{"formula": "Au2 Mn2 Pd7", "sg": "Imm2, orthorhombic", "xc": "r2SCAN", "field gradient Vzz (Mn) [×10²¹ V/m²]": -1.20, "field gradient's asymmetry (Mn)": 0.33, "quadrupole coupling size (Mn) [MHz]": 9.60, "highest NQR line (Mn) [MHz]": 2.82}
{"formula": "Cr1 Ge1 Te4", "sg": "Imma, orthorhombic", "xc": "r2SCAN+rVV10", "field gradient Vzz (Cr) [×10²¹ V/m²]": 0.81, "field gradient's asymmetry (Cr)": 0.70, "quadrupole coupling size (Cr) [MHz]": 2.94, "highest NQR line (Cr) [MHz]": 1.59, "field gradient Vzz (Ge) [×10²¹ V/m²]": 1.95, "field gradient's asymmetry (Ge)": 0.76}
{"formula": "As2 Cs4 Mn1 S8", "sg": "P-1, triclinic", "xc": "r2SCAN+rVV10", "field gradient Vzz (Mn) [×10²¹ V/m²]": 2.28, "field gradient's asymmetry (Mn)": 0.37, "quadrupole coupling size (Mn) [MHz]": 18.2, "highest NQR line (Mn) [MHz]": 5.33}
{"formula": "C4 Fe1 Sc3", "sg": "Immm, orthorhombic", "xc": "r2SCAN", "field gradient Vzz (Fe) [×10²¹ V/m²]": 3.22, "field gradient's asymmetry (Fe)": 0.46, "field gradient Vzz (C) [×10²¹ V/m²]": 1.15, "field gradient's asymmetry (C)": 0.79}
{"formula": "Am2 Pd2 Zn1", "sg": "Immm, orthorhombic", "xc": "r2SCAN", "field gradient Vzz (Pd) [×10²¹ V/m²]": -10.4, "field gradient's asymmetry (Pd)": 0.96, "quadrupole coupling size (Pd) [MHz]": 166, "highest NQR line (Pd) [MHz]": 44.1, "field gradient Vzz (Zn) [×10²¹ V/m²]": 6.61, "field gradient's asymmetry (Zn)": 0.94}
{"formula": "Au4 Nb1", "sg": "I4/mmm, tetragonal", "xc": "r2SCAN", "field gradient Vzz (Nb) [×10²¹ V/m²]": 3.67, "field gradient's asymmetry (Nb)": 0.00, "quadrupole coupling size (Nb) [MHz]": 28.4, "highest NQR line (Nb) [MHz]": 4.73}
{"formula": "As1 Fe1 O3 Sc1 Sr2", "sg": "P4/nmm, tetragonal", "xc": "r2SCAN", "field gradient Vzz (Fe) [×10²¹ V/m²]": -1.48, "field gradient's asymmetry (Fe)": 0.90, "field gradient Vzz (Sc) [×10²¹ V/m²]": 6.01, "field gradient's asymmetry (Sc)": 0.07, "quadrupole coupling size (Sc) [MHz]": 32.0, "highest NQR line (Sc) [MHz]": 6.85}
{"formula": "MgZrIr", "sg": "Pnma", "xc": "r2SCAN", "field gradient Vzz (Mg) [×10²¹ V/m²]": -0.91, "field gradient's asymmetry (Mg)": 0.74, "quadrupole coupling size (Mg) [MHz]": 4.36, "highest NQR line (Mg) [MHz]": 1.20, "field gradient Vzz (Zr) [×10²¹ V/m²]": 2.24, "field gradient's asymmetry (Zr)": 0.27}
{"formula": "Pt1 Sr1 Zn6", "sg": "P4/mmm, tetragonal", "xc": "r2SCAN", "field gradient Vzz (Sr) [×10²¹ V/m²]": 2.26, "field gradient's asymmetry (Sr)": 0.00, "quadrupole coupling size (Sr) [MHz]": 16.7, "highest NQR line (Sr) [MHz]": 2.78}
{"formula": "Ac1 H2 Pt1", "sg": "R-3m, rhombohedral", "xc": "r2SCAN", "field gradient Vzz (Ac) [×10²¹ V/m²]": 19.8, "field gradient's asymmetry (Ac)": 0.00, "field gradient Vzz (H) [×10²¹ V/m²]": 0.98, "field gradient's asymmetry (H)": 0.00, "quadrupole coupling size (H) [MHz]": 0.068, "highest NQR line (H) [MHz]": 0.051}
{"formula": "B6 Mn1 O12 Ra2", "sg": "R-3, rhombohedral", "xc": "r2SCAN+U", "field gradient Vzz (Ra) [×10²¹ V/m²]": 19.1, "field gradient's asymmetry (Ra)": 0.00, "field gradient Vzz (Mn) [×10²¹ V/m²]": -1.83, "field gradient's asymmetry (Mn)": 0.00, "quadrupole coupling size (Mn) [MHz]": 14.6, "highest NQR line (Mn) [MHz]": 4.38}
{"formula": "SmPt4In", "sg": "F-43m", "xc": "r2SCAN", "field gradient Vzz (Sm) [×10²¹ V/m²]": 0.00, "field gradient Vzz (In) [×10²¹ V/m²]": 0.00}